GGA-PBEsol gives the Ag_Mg defect in magnesium cadmium tin oxide (MgCdSn2O6) in R3 (1 of 4 replaced) a calculated gap between filled and empty levels of 0.000 eV.
DFT-LDA gives the C_B defect (site 1 of 2) in GaB2As3 in P3m1 (1 of 8 replaced) a calculated gap between filled and empty levels of 0.000 eV.
DFT-LDA predicts that S substituting for Se (site 1 of 3) in nevskite (BiSe) in P-3m1 (1 in 18) has a calculated gap between filled and empty levels of 0.000 eV.
HSE06@PBE predicts that the neutral V_S defect (site 2 of 3) in a sheet of Sn3SiS8 (supercell of 24 atoms) has a calculated gap between filled and empty levels of 1.173 eV.
GFN1-xTB (tight binding) predicts that the neutral V_Ge defect (next to 2 Ge and 2 Si) in Ge5Si in Cm (supercell of 30 atoms) has a calculated gap between filled and empty levels of 0.000 eV.
optB88-vdW+U gives the Si_As defect (site 2 of 2) in CrAsBr in R3m (dopant: Si, 25%) a calculated gap between filled and empty levels of 0.000 eV.
GGA-PBEsol gives indium gallium aluminum antimonide (InGa4Al2Sb7) in Cm a calculated gap between filled and empty levels of 0.000 eV.
HSE gives the Ag_Ru defect in marcasite-type RuSb2 (1 of 8 replaced) (remark: doubtful: the moment doesn't fit the electron count, so bands are partly filled on this k-mesh) a calculated gap between filled and empty levels of 0.000 eV, a net spin moment of the cell of 0.750 μB and a largest spin moment on one atom of 0.424 μB.
HSE predicts that the Pb_Sn defect in copper tin fluoride (CuSnF6) in P-1 (1 of 4 replaced) has a calculated gap between filled and empty levels of 3.023 eV, a net spin moment of the cell of 4 μB and a largest spin moment on one atom of 0.860 μB.
rSCAN predicts that Bi substituting for Ge (4-fold site) in Ge2Si7C3 in Cm (1 in 6) has a calculated gap between filled and empty levels of 0.000 eV.
GGA-PBE predicts that the Si_N defect (site 6 of 7) in yttrium scandium aluminum nitride (YSc3Al3N7) in R3m (dopant: Si, 14.3%) has a calculated gap between filled and empty levels of 0.000 eV.
GGA-PBEsol predicts that HgCdSSe in R3m ((0001) biaxial strain ε_∥ = -3%, ordered-cell indexing) has a calculated gap between filled and empty levels of 0.000 eV.
GGA-PBEsol predicts that As31Te in R3m has a calculated gap between filled and empty levels of 0.000 eV.
PBE0 predicts that the neutral V_Si defect in chalcopyrite MgSiN2 in I-42d (supercell of 32 atoms) has a calculated gap between filled and empty levels of 2.534 eV, a net spin moment of the cell of 4 μB and a largest spin moment on one atom of 0.576 μB.
MS2 gives indium aluminum nitride (In7AlN8) in P-42m a calculated gap between filled and empty levels of 0.000 eV.
revTPSS gives Ge7Si in R3m a calculated gap between filled and empty levels of 0.060 eV.